Computed values

PBEsol on HSE06 geometries run on corundum (alumina), Tc_Al, charge +3, spin 1/2, about C1 symmetry, nucleus: Al with 6 O at 1.84 to 1.95 Å, 3.35 Å from the atom with the most spin (remark: the sign means little, as η is near 1) finished: quadrupole coupling eQVzz/h of ²⁷Al = -2.70 MHz
DD-PBE0 on HSE06 geometries run on aluminum nitride (AlN), Na_Al, charge +1, spin 3/2, about C3v symmetry, nucleus: Al with 4 N at 1.86 to 1.90 Å, 3.22 Å from the atom with the most spin, mean of 3 alike finished: quadrupole coupling eQVzz/h of ²⁷Al = -2.87 MHz, net spin on the atom (in its Voronoi cell) = -0.003 electrons